Computed values

cassiterite (SnO2), In incorporated on the Sn sublattice (In_Sn); the study of a defect in DD-RSH-CAM (with r2SCAN's lattice and size correction); donor level below the CBM (DD-RSH-CAM) 3.40 eV; DD-RSH-CAM acceptor transition level of the defect relative to the valence band maximum 1.82 eV; depth of the deepest CTL from the closest band edge (DD-RSH-CAM functional) 1.82 eV
Ca2MgO3 (P-3m1, no. 164), Na incorporated on the Mg sublattice (Na_Mg); the study of a defect in DD-RSH-CAM (with r2SCAN's lattice and size correction); donor level below the CBM (DD-RSH-CAM) 6.56 eV; DD-RSH-CAM acceptor transition level of the defect relative to the valence band maximum 1.68 eV; depth of the deepest CTL from the closest band edge (DD-RSH-CAM functional) 1.68 eV
Y3InO6 (R-3, no. 148), In-on-Y antisite defect (In_Y); the study of a defect in DD-RSH-CAM (with r2SCAN's lattice and size correction); donor level below the CBM (DD-RSH-CAM) 5.01 eV; DD-RSH-CAM acceptor transition level of the defect relative to the valence band maximum 5.75 eV; depth of the deepest CTL from the closest band edge (DD-RSH-CAM functional) 1.56 eV
BiAlS3 (Ama2, no. 40), Cu interstitial defect (Cu_i); the study of a defect in DD-RSH-CAM (with r2SCAN+rVV10's lattice and size correction); donor level below the CBM (DD-RSH-CAM) 0.55 eV; DD-RSH-CAM acceptor transition level of the defect relative to the valence band maximum 2.47 eV; depth of the deepest CTL from the closest band edge (DD-RSH-CAM functional) 0.88 eV